Sb monomer at an A step (square microfacet) on Pt(111)
functional: transition-state theory on RPBE with PBEsol's prefactor
remark: the same calculation in r2SCAN+rVV10 missed its lab check on barriers; the prefactor is assumed, and may be tenfold off
rate per path of descending the step by exchange (25 °C): 20000 s⁻¹
rate per path of descending the step by exchange (100 °C): 840000 s⁻¹
rate per path of descending the step by exchange (250 °C): 5.9e+07 s⁻¹
rate per path of descending the step by exchange (400 °C): 6.3e+08 s⁻¹